crystal	symmetry	system	theory	remark	surface energy per unit area [J/m2]
BaICl	Pnma	(103) surface	r²SCAN+rVV10	perhaps lowered by a distortion	0.30